Calculated properties

* La2Si2O7 (space group P21/m), +1.5% biaxial strain in the (001) plane: r2SCAN+D3(BJ)-ATM calculated lowest direct band-gap energy E_dir 5.505 eV